Computed values

1. Ge7C (Amm2): DFT (r2SCAN) (remark: without LO-TO splitting) highest zone-center phonon 534 cm⁻¹